{"compound": "HgCdTe2", "space_group": "Pnma", "method": "r2SCAN+rVV10", "electron effective mass along [010] [m_e]": 0.11, "electron effective mass along the a axis [m_e]": 0.18, "electron effective mass along [001] [m_e]": 0.24}
{"compound": "Mg5PaN5", "space_group": "C2/m", "method": "r2SCAN", "electron effective mass along [010] [m_e]": 0.22, "effective mass of conduction electrons along a direction inclined 7° to the reciprocal lattice vector a* [m_e]": 0.27, "electron effective mass at 7° from the c axis [m_e]": 0.31}
{"compound": "AcSbS3", "space_group": "P21/m", "method": "r2SCAN+rVV10", "effective electron mass at 9° to the a direction [m_e]": 0.20, "electron effective mass along [010] [m_e]": 0.53, "effective electron mass at 9° to the ab-plane normal [m_e]": 1.6}
{"compound": "Li2AlO(BO3)", "space_group": "P21/c", "method": "r2SCAN", "effective electron mass at 10° to the [10−1] direction [m_e]": 0.51, "electron effective mass along [010] [m_e]": 0.60, "effective electron mass at 17° to the [101] direction [m_e]": 0.65}
{"compound": "Rb2AgBi", "space_group": "Cmcm", "method": "r2SCAN+rVV10", "electron effective mass along [010] [m_e]": 0.18, "electron effective mass along [001] [m_e]": 0.21, "electron effective mass along the a axis [m_e]": 0.25}
{"compound": "Ba4TiIr2O10", "space_group": "Cmc2_1", "method": "r2SCAN", "electron effective mass along [010] [m_e]": 5.5, "electron effective mass along the a axis [m_e]": 12, "electron effective mass along [001] [m_e]": 23}
{"compound": "C10H12O2", "space_group": "P-1", "method": "r2SCAN+rVV10", "effective electron mass at 8° to the b* axis [m_e]": 1.2, "effective mass of conduction electrons along a direction inclined 19° to the reciprocal lattice vector a* [m_e]": 2.4, "electron effective mass at 19° from the c axis [m_e]": 6.7}
{"compound": "SrPtUO6", "space_group": "P-31c", "method": "r2SCAN", "electron eff. mass (ab plane) [m_e]": 36}
{"compound": "Cu3Co9O16", "space_group": "C222", "method": "r2SCAN+U", "electron effective mass along [001] [m_e]": 22, "electron effective mass along the a axis [m_e]": 47, "electron effective mass along [010] [m_e]": 47}
{"compound": "SrNb(BO3)2", "space_group": "P-1", "method": "r2SCAN", "electron effective mass m_e* (3° off the b-axis) [m_e]": 1.9, "effective mass of conduction electrons along a direction inclined 18° to the reciprocal lattice vector a* [m_e]": 5.0, "effective electron mass at 5° to the ab-plane normal [m_e]": 49}
{"compound": "InGaCr2O6", "space_group": "R3", "method": "r2SCAN+U", "electron eff. mass (ab plane) [m_e]": 1.6, "electron effective mass along [001] [m_e]": 2.4}
{"compound": "Cs3Ag2NpBr9", "space_group": "P-3m1", "method": "r2SCAN+rVV10", "electron eff. mass (ab plane) [m_e]": 5.0, "electron effective mass along [001] [m_e]": 40}
{"compound": "FrAtBr2", "space_group": "R-3m", "method": "r2SCAN+rVV10", "electron eff. mass (ab plane) [m_e]": 2.1, "electron effective mass along [001] [m_e]": 0.31}
{"compound": "Ba2PuTaO6", "space_group": "C2/m", "method": "r2SCAN", "electron effective mass along [010] [m_e]": 2.9, "electron effective mass at 13° from the c axis [m_e]": 3.0, "effective mass of conduction electrons along a direction inclined 13° to the reciprocal lattice vector a* [m_e]": 9.3}
{"compound": "Rb(NH3)2Cl", "space_group": "Ibam", "method": "r2SCAN+rVV10", "electron effective mass along [010] [m_e]": 0.42, "electron effective mass along the a axis [m_e]": 0.43, "electron effective mass along [001] [m_e]": 0.45}
{"compound": "Ra2SrCl6", "space_group": "Immm", "method": "r2SCAN+rVV10", "electron effective mass along [010] [m_e]": 0.38, "electron effective mass along [001] [m_e]": 0.39, "electron effective mass along the a axis [m_e]": 0.40}
{"compound": "BaLa7Mg5Nb3O24", "space_group": "P1", "method": "r2SCAN", "effective electron mass at 24° to the b* axis [m_e]": 4.6, "effective electron mass at 47° to the ab-plane normal [m_e]": 17, "electron effective mass at 40° from the c axis [m_e]": 21}
{"compound": "K2ZnF4", "space_group": "I4/mmm", "method": "r2SCAN", "electron eff. mass (ab plane) [m_e]": 0.52, "electron effective mass along [001] [m_e]": 0.56}
{"compound": "Cs3AcU2Te6", "space_group": "C2/m", "method": "r2SCAN+rVV10", "electron effective mass along [010] [m_e]": 0.37, "electron effective mass along the a axis [m_e]": 0.38, "effective electron mass along c* [m_e]": 0.61}
{"compound": "hilgardite-3A (Ca2B5O9Cl·H2O)", "space_group": "P1", "method": "r2SCAN", "effective electron mass at 10° to the a direction [m_e]": 0.53, "effective electron mass at 2° to the b* axis [m_e]": 0.64, "effective electron mass at 10° to the ab-plane normal [m_e]": 0.66}
{"compound": "KCrP2O5S2", "space_group": "C2", "method": "r2SCAN", "effective electron mass at 2° to the [10−1] direction [m_e]": 0.62, "electron effective mass along [010] [m_e]": 7.3, "effective electron mass at 9° to the [101] direction [m_e]": 24}
{"compound": "MgAu2F8", "space_group": "I-4", "method": "r2SCAN", "electron eff. mass (ab plane) [m_e]": 4.8, "electron effective mass along [001] [m_e]": 8.8}
{"compound": "AgMgRhF6", "space_group": "P-31c", "method": "r2SCAN", "electron eff. mass (ab plane) [m_e]": 9.6, "electron effective mass along [001] [m_e]": 4.6}
{"compound": "C30H18N6", "space_group": "P-1", "method": "r2SCAN+rVV10", "conduction-band effective mass along the [1−10] axis [m_e]": 7.5}
{"compound": "BiAuSeS", "space_group": "R3m", "method": "r2SCAN+rVV10", "electron eff. mass (ab plane) [m_e]": 0.17, "electron effective mass along [001] [m_e]": 1.7}
{"compound": "Ba2HgS5", "space_group": "Pnma", "method": "r2SCAN+rVV10", "electron effective mass along [010] [m_e]": 0.50, "electron effective mass along [001] [m_e]": 1.5, "electron effective mass along the a axis [m_e]": 2.4}
{"compound": "Rb2PrErTe4", "space_group": "P2/m", "method": "r2SCAN+rVV10", "electron effective mass along [010] [m_e]": 0.40, "effective electron mass at 7° to the a direction [m_e]": 0.50, "effective electron mass at 7° to the ab-plane normal [m_e]": 0.81}
{"compound": "AlNbCl8", "space_group": "Cmcm", "method": "r2SCAN+rVV10", "electron effective mass along the a axis [m_e]": 6.3, "electron effective mass along [001] [m_e]": 8.2, "electron effective mass along [010] [m_e]": 13}
{"compound": "CaNpVO6", "space_group": "C2/c", "method": "r2SCAN", "electron effective mass along [010] [m_e]": 46}
{"compound": "TlYMgCl6", "space_group": "P-31c", "method": "r2SCAN+rVV10", "electron eff. mass (ab plane) [m_e]": 3.0, "electron effective mass along [001] [m_e]": 3.3}
{"compound": "C24H20AsI", "space_group": "I-4", "method": "r2SCAN+rVV10", "electron effective mass along [001] [m_e]": 2.6}
{"compound": "BaTeF6", "space_group": "P21/c", "method": "r2SCAN", "electron effective mass at 8° from the c axis [m_e]": 1.5, "effective mass of conduction electrons along a direction inclined 8° to the reciprocal lattice vector a* [m_e]": 4.8, "electron effective mass along [010] [m_e]": 9.9}